{"compound": "RhCl(CO)2 adsorbed on Si-terminated MnP-type RhSi(011) (axes b < a < c) precovered with 3.8 N(CH3)2 per nm²", "system": "1.58 nm² cell", "method": "rev-vdW-DF2", "shortest bond from adsorbate Rh to surface Si [Å]": 2.34, "shortest bond from adsorbate Rh to surface Rh [Å]": 2.65, "shortest bond from adsorbate C to surface Rh [Å]": 2.04, "shortest bond from adsorbate Cl to surface Si [Å]": 2.23, "longest Rh-C bond length within the adsorbate [Å]": 2.00, "longest C-O bond length within the adsorbate [Å]": 1.19}